DFT results

r2SCAN with HSE06 band edges gives Cr on the Sn site (Cr(Sn)) in rutile SnO₂ [P4₂/mnm, tetragonal] (in the growth that favours it most) a formation energy with Fermi level in mid gap of 0.92 eV.